First-principles data

* a-InGaZnO4 at a low density of 4.75 g/cm³, H atom (of a hydroxyl; nearest O at 0.993 and 1.84 Å; its O has Zn at 2.01 Å (which has 4 O), Ga at 2.15 Å (5 O), In at 2.30 Å (5 O)) at interstitial H (charge +1; as a hydroxyl; nearest metals Zn at 2.5 Å, Ga at 2.6 Å, Zn at 2.6 Å, In at 2.6 Å and In at 2.8 Å): r2SCAN (remark: such values missed their lab check, which had only other elements; a learned potential made the glass) C_Q(²H) 0.215 MHz, quadrupole asymmetry parameter η 0.02